Calculated properties

1. amorphous oxide with a metal composition of In:Ga:Zn = 2:3:1, In atom (bonded to 5 O; 2.70 Å from the defect) at interstitial H (charge +1; as a hydroxyl; nearest metals Zn at 2.5 Å, Ga at 2.6 Å, In at 2.6 Å, In at 2.7 Å and In at 2.7 Å): r2SCAN (remark: not checked against measurements; a learned potential made the glass; without the cell's charged background, about 0.2 eV higher per unit of positive charge; with the core hole its sign may differ) initial-state In 1s binding energy relative to the average for indium in the defect-free film 0.02 eV, ΔE_B(In 1s, initial state) with respect to the same site in the defect-free cell 0.38 eV
2. amorphous In-Zn oxide (In:Zn = 2:1), In atom (with a share of the trapped electrons; neighbours O at 2.11, 2.25, 2.31 and 2.43 Å; nearest metal In at 2.78 Å; 1.88 Å from the defect) at an O vacancy (charge 0; the missing O was bonded to 3 In; nearest metals In at 1.9 Å, In at 2.0 Å, In at 2.5 Å, Zn at 3.0 Å and Zn at 3.1 Å): r2SCAN (remark: not checked against measurements; a learned potential made the glass; with the core hole its sign may differ) initial-state In 1s binding energy relative to the average for indium in the defect-free film 0.62 eV, ΔE_B(In 1s, initial state) with respect to the same site in the defect-free cell 0.31 eV
3. amorphous phase of InGaZnO4 (3 K/ps quench), In atom (bonded to 6 O; 3.91 Å from the defect) at an O vacancy holding one H (charge +1; as H on metal; the missing O was bonded to 1 In, 1 Ga and 1 Zn; nearest metals Zn at 1.8 Å, In at 2.0 Å, Ga at 2.5 Å, Ga at 3.3 Å and In at 3.7 Å): r2SCAN (remark: not checked against measurements; a learned potential made the glass; without the cell's charged background, about 0.2 eV higher per unit of positive charge; with the core hole its sign may differ) initial-state In 1s binding energy relative to the average for indium in the defect-free film -0.15 eV, ΔE_B(In 1s, initial state) with respect to the same site in the defect-free cell 0.00 eV
4. amorphous oxide with a metal composition of In:Ga:Zn = 4:1:1, In atom (bonded to 5 O; 2.63 Å from the defect) at an O vacancy (charge +2; the missing O was bonded to 2 In and 1 Ga; nearest metals In at 2.5 Å, Ga at 2.6 Å, In at 2.6 Å, In at 3.2 Å and In at 3.5 Å): r2SCAN (remark: not checked against measurements; a learned potential made the glass; without the cell's charged background, about 0.2 eV higher per unit of positive charge; with the core hole its sign may differ) initial-state In 1s binding energy relative to the average for indium in the defect-free film 0.26 eV, ΔE_B(In 1s, initial state) with respect to the same site in the defect-free cell 0.22 eV
5. amorphous In-Zn-O with In:Zn = 1:3, In atom (bonded to 5 O; 3.69 Å from the defect) (the higher in shift of 2 such) at an O vacancy with one H 3.9 Å away (charge -1; as H on metal; the missing O was bonded to 1 In and 3 Zn; the metals nearest to the vacant site are Zn at 1.5 Å, Zn at 1.7 Å, Zn at 1.8 Å, Zn at 2.6 Å and Zn at 2.9 Å): r2SCAN (remark: not checked against measurements; a learned potential made the glass; metals trap two of the electrons, and in HSE06 such forms are almost never as stable as charge +1; without the cell's charged background, about 0.2 eV higher per unit of positive charge; with the core hole its sign may differ) initial-state In 1s binding energy relative to the average for indium in the defect-free film 0.28 eV, ΔE_B(In 1s, initial state) with respect to the same site in the defect-free cell 0.05 eV
6. glassy In2O3, In atom (neighbours O at 2.08, 2.14, 2.26, 2.29 and 2.32 Å; H at 1.85 Å; nearest metal In at 3.04 Å; 1.85 Å from the defect) at an O vacancy holding one H (charge -1; as H on metal; the missing O was bonded to 4 In; nearest metals In at 1.9 Å, In at 2.2 Å, In at 2.4 Å, In at 2.4 Å and In at 3.4 Å): r2SCAN (remark: not checked against measurements; a learned potential made the glass; it may ionize in a larger cell; metals trap two of the electrons, and in HSE06 such forms are almost never as stable as charge +1; includes a lasting rearrangement of the glass; without the cell's charged background, about 0.2 eV higher per unit of positive charge; with the core hole its sign may differ) initial-state In 1s binding energy relative to the average for indium in the defect-free film -0.07 eV, ΔE_B(In 1s, initial state) with respect to the same site in the defect-free cell 0.31 eV
7. amorphous oxide with a metal composition of In:Ga:Zn = 2:1:3, In atom (bonded to 5 O; 2.81 Å from the defect) at interstitial H (charge -1; as a hydroxyl; nearest metals Zn at 2.3 Å, In at 2.5 Å, Zn at 2.6 Å, In at 2.8 Å and In at 2.8 Å): r2SCAN (remark: not checked against measurements; a learned potential made the glass; it may ionize in a larger cell; metals trap two of the electrons, and in HSE06 such forms are almost never as stable as charge +1; without the cell's charged background, about 0.2 eV higher per unit of positive charge; with the core hole its sign may differ) initial-state In 1s binding energy relative to the average for indium in the defect-free film 0.25 eV, ΔE_B(In 1s, initial state) with respect to the same site in the defect-free cell 0.14 eV
8. amorphous oxide with a metal composition of In:Ga:Zn = 3:1:1, In atom (with a share of the trapped electrons; neighbours O at 2.05, 2.06, 2.18 and 2.39 Å; nearest metal Ga at 2.66 Å; 1.82 Å from the defect) at an O vacancy holding one H (charge -1; as H on metal; the missing O was bonded to 3 In and 1 Ga; nearest metals Ga at 1.6 Å, In at 1.8 Å, In at 2.3 Å, In at 2.7 Å and In at 3.4 Å): r2SCAN (remark: not checked against measurements; a learned potential made the glass; metals trap two of the electrons, and in HSE06 such forms are almost never as stable as charge +1; without the cell's charged background, about 0.2 eV higher per unit of positive charge; with the core hole its sign may differ) initial-state In 1s binding energy relative to the average for indium in the defect-free film 0.18 eV, ΔE_B(In 1s, initial state) with respect to the same site in the defect-free cell -0.07 eV